Calculated properties

formula  system  functional  remark  E_seg,min (from a substitutional site in bulk NiSi, negative if bound) [eV]
P replacing Ni at the (011) twin boundary in NiSi with the MnP structure  one impurity atom per 0.66 nm²  RPBE  not checked against measurements  -0.35